FeRbS2 in C2/c by r²SCAN with spin–orbit coupling => magnetic anisotropy energy density 0.025 MJ/m³, MCA energy 0.016 meV per magnetic atom
P63mc MgTe(10-10) on R-3m Bi2Te3(0001) by r²SCAN+rVV10 with HSE06 band edges => VBO (MgTe relative to Bi2Te3) -0.28 eV, CBO (MgTe relative to Bi2Te3) 2.75 eV
La3Mg3IrAu2 in P-62m, 193Ir Mössbauer spectrum by DFT-r2SCAN => Ir Mössbauer ΔEQ -1.68 mm/s, main component Vzz of the EFG tensor at Ir -10.9 ×10²¹ V/m², EFG asymmetry (Ir) 0.00
PbFeF5 in C2/c by r²SCAN with spin–orbit coupling => Fe orbital magnetic moment (spin quantization axis along b) 0.012 Bohr magnetons, orbital contribution to the Fe magnetic moment with spins oriented along [1 0 0.24] 0.011 Bohr magnetons
Au2CoLa5 in Pbam, 197Au Mössbauer spectrum by DFT-r2SCAN => Au Mössbauer ΔEQ 3.05 mm/s, main component Vzz of the EFG tensor at Au 27.2 ×10²¹ V/m², EFG asymmetry (Au) 0.60
ordered MgTe0.25Se0.5S0.25 in P-4m2, CB electrons by r²SCAN with spin–orbit coupling => maximum PF/τ at room temperature 2.4 ×10¹⁰ W/(m K² s)
In2AuPd2 in Cmc2_1 by DFT-r2SCAN => main component Vzz of the EFG tensor at Au 13.6 ×10²¹ V/m², EFG asymmetry (Au) 0.40, modulus of the gold nuclear quadrupole coupling e²Qq/h 180 MHz, highest ν_NQR(Au) 92.5 MHz
TiNp2Li3S6 in C2/m by r²SCAN shifted to the HSE06 gap => 589 nm absorption coefficient due to k-conserving transitions 13 per μm
AuPd2 in C2/c by DFT-r2SCAN => universal elastic anisotropy index 1.5
CuLaOTe in P4/nmm by HSE06 with spin–orbit coupling => number density of carriers of each sign without doping at 900 K 2.7e+14 per cm³
La3AgO6 in P2/m, holes by HSE06 with spin–orbit coupling => S (600 K, doping 1e+18 cm⁻³) 750 μV/K, S (600 K, doping 1e+19 cm⁻³) 551 μV/K, S (600 K, doping 1e+20 cm⁻³) 355 μV/K, S (600 K, doping 1e+21 cm⁻³) 175 μV/K
Si2ON2 in Cmc21, H on O's site, in the growth that favours it most by r²SCAN with HSE06 band edges (remark: further charges may be stable) => formation energy E_f of the defect with charge +1 for a Fermi level at the top of the valence band -0.83 eV